Sc2SeS2 [Fddd] (temperature: 300) was studied in Boltzmann equation in r2SCAN+rVV10, where its mean lattice thermal conductivity at 300 K by the Boltzmann equation in r2SCAN equals 5.73 W/(m K), its lattice thermal conductivity in its worst direction at 300 K by the Boltzmann equation in r2SCAN equals 5.46 W/(m K), its ratio of the best direction's lattice thermal conductivity to the worst's at 300 K by the Boltzmann equation in r2SCAN equals 1.13, its mean width of the phonons, as a share of their frequency, at 300 K by the Boltzmann equation in r2SCAN equals 1.10 % and its share of the lattice thermal conductivity that is tunnelling between modes at 300 K by the Boltzmann equation in r2SCAN equals 5.70 %. InAsSe [Pnma, #62] (temperature: 300) was studied in Boltzmann equation in r2SCAN+rVV10, where its mean lattice thermal conductivity at 300 K by the Boltzmann equation in r2SCAN equals 4.57 W/(m K), its lattice thermal conductivity in its worst direction at 300 K by the Boltzmann equation in r2SCAN equals 1.72 W/(m K), its ratio of the best direction's lattice thermal conductivity to the worst's at 300 K by the Boltzmann equation in r2SCAN equals 5.64, its mean width of the phonons, as a share of their frequency, in r2SCAN with dispersion forces at 300 K equals 1.0 % and its share of the lattice thermal conductivity that is tunnelling between modes in r2SCAN with dispersion forces at 300 K equals 1.34 %.